According to rVV10, a two-dimensional structure of ZrSnPtS6 in Cm, #8 (2 ML) has a hole mass (harmonic mean over directions) of 0.429 m_e. At the r2SCAN+SOC level, a (010) slab of B5P2AsSb2 in Imm2, #44 (5.1 Å slab) (remark: doubtful) shows a work function of 5.4 eV. At the HISS level, a neutral Ge monovacancy (V_Ge) (site 3 of 6) in SnGe6 in R-3m, #166 (42 atoms per supercell) shows a density of states within about 0.4 eV of the Fermi level of 0.113 states/eV per atom. At the r2SCAN level, a neutral La monovacancy (V_La) in LaSc3O6 in R3, #146 (40 atoms per supercell) shows a net spin moment of the cell of 3 μB and a largest spin moment on one atom of 0.641 μB. At the PET-OMAD-S (machine-learned potential) level, a neutral Sn self-interstitial (Sn_i) in LaSnBi2 in P4/mmm, #123 (32-atom cell, chemical potentials of the pure elements) (remark: doubtful: the cell, or its vacuum, may be too small for this result) shows a formation energy of 2.0 eV. According to PBEsol, RhCuAl in Fmmm, #69 has a volume of 16 Å³/atom. At the PET-OMat-S (machine-learned potential) level, a (11-20) slab of ordered Ba0.8Ca0.2Te in R-3m, #166 (7.2 Å slab) shows a surface energy of 0.5 J/m2. According to r2SCAN, a (001) slab of CaCoF4 in I41/a, #88 (5.5 Å slab) has a surface energy of 0.6 J/m2. According to HISS, a (11-20) slab of Mn2AuN in R-3m, #166 (7.2 Å slab) has a largest spin moment on one atom of 3.722 μB. At the r2SCAN+rVV10 level, As substituting for Sn in TiCoCuSn in F-43m (1 in 8) (remark: doubtful: the moment doesn't fit the electron count, so bands are partly filled on this k-mesh) shows a net spin moment of the cell of 1.165 μB and a largest spin moment on one atom of 0.664 μB. At the PBEsol level, a neutral Na vacancy in RbNaPtAs2 in C2/c (30-atom cell, from the pure elements) shows a formation energy of 1.2 eV. According to r2SCAN, a (110) slab of Ca4Mg5Sc in P4/mmm, #123 (5.4 Å slab) has a mean distance to the nearest neighbour of 3.172 Å, a distance between the film's outermost nuclei of 3.180 Å and a shortest distance between two atoms of 2.935 Å. According to MACE-MPA-0 (machine-learned potential), a neutral Ti vacancy (14-fold site) in Ti3RuPd4 in P4/mmm (32-atom cell, from the pure elements) has a formation energy of 3.2 eV. At the DD-r2SCANH level, Mg2CdZn2O5 in Imm2 shows a computed widest gap near the Fermi level of 3.667 eV and a computed gap between filled and empty levels of 3.667 eV. According to r2SCAN, Sb substituting for Si (site 4 of 4) in Ti4RuNi3Si4 in Pm (1 in 8) has a density of states within about 0.4 eV of the Fermi level of 0.621 states/eV per atom. At the r2SCAN level, a (001) slab of CaIrGa4 in Pmma, #51 (20.7 Å slab) shows a work function of 3.3 eV.